crystal, symmetry, theory, remark, alloy formation enthalpy from the I41/a parent compounds LuVO₄ and LuNbO₄ [meV per atom]
Lu2NbVO8, I-4, optB88-vdW, doubtful: it includes the strain energy of another functional's geometry, 4.763